Fe3CoB2 (Fmm2) by PBEsol+DMFT → largest screened d-shell local moment in the paramagnetic phase 1.351 μB, highest instantaneous on-site magnetic moment of the d electrons 2.120 μB, m*/m_band 2.436
cuprous chromite (CuCrO₂) (Cmcm), +1.5% uniaxial strain parallel to [100] by PBEsol+DMFT → largest screened d-shell local moment in the paramagnetic phase 2.894 μB, highest instantaneous on-site magnetic moment of the d electrons 3.043 μB
Al1 Co1 Ir1 Zr1 (F-43m) by PBEsol+DMFT → largest screened d-shell local moment in the paramagnetic phase 0.758 μB, highest instantaneous on-site magnetic moment of the d electrons 1.539 μB, m*/m_band 2.400
Nb3 P2 (P4/mbm) by PBEsol+DMFT → largest screened d-shell local moment in the paramagnetic phase 0.100 μB, highest instantaneous on-site magnetic moment of the d electrons 1.720 μB, m*/m_band 1.091
Re1 Ta2 V3 (R-3m) by PBEsol+DMFT → largest screened d-shell local moment in the paramagnetic phase 0.000 μB, highest instantaneous on-site magnetic moment of the d electrons 1.832 μB, m*/m_band 1.145
beta-Al2TiO5 (Cmcm) by PBEsol+DMFT → largest screened d-shell local moment in the paramagnetic phase 0.000 μB, highest instantaneous on-site magnetic moment of the d electrons 1.172 μB
L12 Ni3Co (Pm-3m) by PBEsol+DMFT → largest screened d-shell local moment in the paramagnetic phase 1.418 μB, highest instantaneous on-site magnetic moment of the d electrons 1.796 μB, m*/m_band 3.170
Ge1 La1 Mo1 N1 (P4/nmm) by PBEsol+DMFT → largest screened d-shell local moment in the paramagnetic phase 0.137 μB, highest instantaneous on-site magnetic moment of the d electrons 1.727 μB, m*/m_band 1.108